Calculated properties

1. orthorhombic RbLiTeS3 (space group Cmcm): r2SCAN+rVV10 formation energy per atom -0.79 eV/atom
2. cubic Zr6Pd16Al7 (space group Fm-3m): r2SCAN formation energy per atom -0.88 eV/atom